We ran DFT (r2SCAN) on Sn on Ga's site next to Zn on Ga's site in zinc-blende GaAs (space group F-43m) (charge 0) and found that its mean Bader charge on 4 Ga atoms at 5.3 Å from the defect centre is 0.67 e and its Bader atomic charge at a single Ga site (distance to defect centre: 6.0 Å) is 0.67 e.

We ran r2SCAN on r2SCAN+rVV10 geometries on a surface Ga atom (bonded to 3 O, and to Zn of the adsorbate; 0.1 Å below the adsorbate-free surface's top heavy atom) beside reacted ZnEt2 (split into C2H5Zn (on Ga and O) and C2H5 (on Ga)) on clean β-Ga$_2$O$_3$(010) surface (0.73 nm⁻² coverage) (remark: the surface is metastable, as it has a lower form; other products may be lower) and found that its Bader effective charge of gallium in the ground state is 1.75 e and its Bader charge of Ga with the core hole (hole charge included) is 2.04 e.